Computed values

Formula & Symmetry & Functional & Remark & Result \\
\hline
Ru$_2$V & No. 71 & LDA & - & DOS within ~0.2 eV of E$_F$ 1.421 states/eV per atom; mean magnitude of the group velocity on the Fermi surface 3.312 10⁵ m/s \\
CdVI$_4$ & No. 12 & r²SCAN & doubtful: it includes the strain energy of another functional's geometry & ΔH$_f$ -0.95 eV atom⁻¹ \\